First-principles data

PBEsol predicts that TaMoN (P4/nmm) (remark: without LO-TO splitting) has a highest zone-center phonon of 602 cm-1.
PET-OMAD-S (machine-learned potential) predicts that Zn2CdHgS3Se (No. 6) ((001) plane strained biaxially by +2.4%) (remark: without LO-TO splitting) has a highest zone-center phonon of 300 cm-1.
PBEsol predicts that Fe3SnAl2 (No. 123) (using the Fe3GaAl2 cell parameters) (remark: without LO-TO splitting) has a highest zone-center phonon of 389 cm-1.
PET-OMat-S (machine-learned potential) predicts that BaHfAs2 (No. 166) (remark: without LO-TO splitting) has a highest zone-center phonon of 190 cm-1.